Compound, Space group, System, Method, Remark, Result, measured
Mg3Pd, P63cm, r2SCAN structure, r2SCAN + Boltzmann transport with a constant mean free path, "this method missed its lab check; the bands' parts of the mean Hall coefficient nearly cancel, so unequal scattering could change even its sign", "ordinary R_H at 295 K (H ∥ a, low-field limit, negative if electron-like) 1.41 ×10⁻¹⁰ m³/C; R_H (ordinary, B → 0, B ∥ c, T = 295 K, negative if electron-like) -1.96 ×10⁻¹⁰ m³/C; direction-averaged initial slope dρ_H/dB of the ordinary Hall resistivity at 295 K (negative if electron-like) 0.287 ×10⁻¹⁰ m³/C", -
diffusion of the Ni vacancy along the coincidence interface of Si-terminated NiSi2(111) with Si-terminated 3C-SiC(111), -, "matched at 9:13 surface cells, rotated by 13.9°, SiC strained by 2.9% and 2.9%", GGA-PBEsol, the same calculation in r2SCAN missed its lab check; an idealized interface, energy of the defect at the boundary minus that of the same defect in bulk NiSi2 -0.50 eV, -
wurtzite ZnO with Sc on 4.17% of the cation sites and compensating vacancies on 2.08% of the cation sites, -, "stress-free, one quasi-random Zn45Sc2O48 cell, lowest unconstrained path found for polarization reversal in 48 formula units", r2SCAN+rVV10, -, transition-state volume per cation 24.02 Å^3; axial ratio c/a of the saddle-point configuration 1.597; computed bandgap (at the transition state) 1.33 eV, -
bare molybdenum(110), -, "reaction [C5H7O2]* + MoO2Br2 → Br* + [C5H7O2]MoO2Br* at a full inhibitor layer of acetylacetone (enol) (bound by Hacac → C5H7O2* + ½ H2; 3.3 per nm²), 1.54 nm² cell", r2SCAN+rVV10, not checked against measurements, ΔE_r for forming the adsorbed products from the non-interacting reactants -0.27 eV, -
tetragonal polymorph of ZrO2 (P42/nmc) with 3.12% of its cation sites taken by Zn and 3.12% by W, -, "stress-free, one quasi-random Zr30ZnWO64 cell", r2SCAN+rVV10, not checked against measurements, average high-frequency dielectric constant ε_∞ 5.10, -
underdense amorphous InGaZnO4 of density 5.53 g/cm³, -, "Zn atom (bonded to 4 O; 3.64 Å from the defect) at an O vacancy (charge 0; the missing O was bonded to 3 In; nearest metals In at 1.8 Å, In at 2.3 Å, In at 2.3 Å, Ga at 3.6 Å and Zn at 3.6 Å)", LAK on r2SCAN geometries, "such values missed their lab check; a learned potential made the glass; the sign means little, as η is near 1", ⁶⁷Zn NMR quadrupolar coupling parameter C_Q -33.3 MHz, -
an isolated pair of neutral F and Fe atoms, -, "lowest electronic state found, classical scattering by the repulsive part of the potential, Fe striking F at rest, by laboratory energy", scalar-relativistic r2SCAN, not checked against measurements, nuclear stopping cross section per target atom at a projectile energy of 394 eV 326 eV Å²; nuclear stopping cross section per target atom at a projectile energy of 1182 eV 554 eV Å²; nuclear stopping cross section per target atom at a projectile energy of 3939 eV 925 eV Å²; nuclear stopping cross section per target atom at a projectile energy of 11818 eV 1240 eV Å², -
palladium silicide (Pd2Si), P-62m, 0.2 at.% excess Si, PBEsol + transition-state theory with r2SCAN vibrations, "the same calculation in r2SCAN missed its lab check on diffusion in compounds; the crystal distorts easily, so it may depend on the cell; a lower path may exist", "E_a of the formula-unit net-transport diffusivity (not tracer) at 300 °C, ∥ c 1.63 eV", -
surface reaction H2* + Br* → HBr* + H* on the Si-terminated tetragonal MoSi2(112) surface, -, -, harmonic transition-state theory on r2SCAN+rVV10//rev-vdW-DF2, the same calculation in rev-vdW-DF2 missed its lab check on barriers, "log10 of the forward rate constant in s⁻¹ at 200 °C, per site at unit coverages -0.5; log10 of the forward rate constant in s⁻¹ at 300 °C, per site at unit coverages 1.2; log10 of the forward rate constant in s⁻¹ at 400 °C, per site at unit coverages 2.3; lg(k_rev/s⁻¹) at 300 °C, site-normalised, unit coverages 10.5", -
first transition state in the aqueous cleavage of the Ge-H bond of Ge(OH)3-H by HF2⁻, -, "3 further explicit waters, etchant at 1 mol/L, associative path; at this point: Ge-F forms", B3LYP-D4/C-PCM, -, internuclear distance of the scissile Ge–H bond to the leaving group 1.520 Å; magnitude of the imaginary wavenumber 32 1/cm; d(Ge–F) of the forming bond 2.621 Å; bond angle between the attacking and departing groups 79 deg, -
bare ruthenium(0001), -, "bis(cyclopentadienyl)ruthenium adsorbed on a full inhibitor layer of trimethoxy(propyl)silane (bound by Si(nPr)(OMe)3 → SiC6H15O3* + ½ H2; 1.9 per nm²), less one molecule per cell,, 1.57 nm² cell, gas at 10 Pa", transition-state theory on rev-vdW-DF2//r2SCAN+rVV10, not checked against measurements; it binds more strongly between the inhibitors; rates may be too high at low temperature; with estimated vibrations, "log10 θ_mol,eq (fractional, non-reactive) at 250 °C -4.5", -
titanium silicide (TiSi2), Fddd, with a the shortest axis and c the longest, r²SCAN, not checked against measurements, bulk ballistic conductance per unit area along [1-10] at 300 K 0.622 ×10¹⁵ S/m², -
amorphous SiO2 bearing 4.1 OH groups per square nanometer, -, "Si atom (in a molecule with no bond to the surface; bonded to H and 3 N) of intact adsorbed SiH(NMe2)3, coverage 0.69 per nm²", r2SCAN ΔSCF on r2SCAN+rVV10 geometries, "its lab check passed, but had no case like this; one small patch, and a learned potential made the glass; the surface is metastable, as it has a lower form", silicon 2p3/2 ionisation energy referred to the adsorbate-free surface's vacuum level after calibration against a single measured line 106.75 eV; ΔBE(Si 2p3/2) vs. the substrate peak -2.11 eV; initial-state term of ΔE_B(Si 2p3/2) relative to the substrate line -1.71 eV; screening component of the substrate-referenced silicon 2p3/2 binding-energy shift -0.40 eV, -
"gas-phase electron–GeCl2 collision process yielding the GeCl⁺ fragment ion, a neutral Cl atom and 2 free electrons", -, -, PBE0-D3(BJ)//ωB97X-D3(BJ), not checked against measurements, thermodynamic energy threshold E_thr at 0 K 11.49 eV, -
Si, -, "substitutional thallium impurity, net spin 1 μB at charge 0 and 0 μB at charge -1", DD-r2SCAN, -, acceptor level (-/0) above E_v 0.20 eV; acceptor level (-/0) below E_c 0.94 eV, "Si (Fd-3m): defect level above the valence band 246 meV (for Tl, acceptor, optical ionization energy), defect level above the valence band 0.246 eV (for Tl, acceptor, optical ionization)"
free-standing (101) slab of polar orthorhombic (Pca21) HfO2 with 8 cation layers, -, "polar axis c, with 1 × (O replaced by N on the positive face and H⁺ added on the negative face) per 36 Å² cell", r2SCAN+rVV10, not checked against measurements, "relaxation of the metal-layer spacing d_7,8 compared with the bulk crystal (first layer on the positive side of the polarization) -10.9 %", -